Computed values

Within GGA-PBEsol, Cd2Zn3Ga3 (R32) is found to have a density of states within about 0.2 eV of the Fermi energy of 0.342 states/eV per atom.
CoIrPt4Al8 (C2/m) was studied in r²SCAN, where its shortest bond length from Co to its first coordination sphere equals 2.558 Å and its longest center-to-vertex distance in the Co coordination polyhedron equals 2.942 Å.
Li2PtIn (F-43m) was studied in WC, where its heat of formation equals -0.57 eV atom⁻¹.
Within r²SCAN, CrRu2MgZn (Pmmn) (+2.25% biaxial strain parallel to (100)) is found to have a length of lattice vector a of 2.896 Å, a unit cell dimension b of 16.55 Å, a cell length c of 5.991 Å, a ρ of 7.954 g/cc, a mean nearest-neighbour distance of 2.583 Å and a shortest bond length from Cr to its first coordination sphere of 2.514 Å.
Ca2Pt6Si (C2/m) was studied in PET-OMat-S (machine-learned potential), where its heat of formation equals -0.83 eV atom⁻¹.
Ta8Mo (I4/mmm) was studied in SevenNet-l3i5 (machine-learned potential), where its B0 equals 205 GPa.
Zn2Hg2SeTe3 (Cm) was studied in r²SCAN, where its average volume per atom equals 30.4 Å^3/atom.
AgBSe2 (I-42d) was studied in HSE, where its CBM effective mass equals 0.35 mₑ.
Within SOGGA11, C14H22CuN4 (P-1) (remark: doubtful) is found to have a CBM effective mass of 8.52 mₑ.
Na2MnSnTe4 (P-4) was studied in GGA-PBEsol, where its net magnetic moment μ equals 0.00 μ_B/atom.
BeTe (P42/mnm) was studied in r²SCAN, where its heat of formation equals -0.40 eV atom⁻¹.
ScHOSe (P21/m) (with the lattice vectors of LuHOSe) was studied in HSE (remark: doubtful), where its directionally averaged hole effective mass (harmonic mean) equals 0.679 mₑ.